PBEsol+DMFT gives Mn₂Ge (P6₃/mmc) (under biaxial strain of +0.75% in the (0001) plane) a maximum long-time d-shell magnetic moment in the paramagnetic phase of 2.715 Bohr magnetons and a largest instantaneous d-electron local moment of 3.075 Bohr magnetons.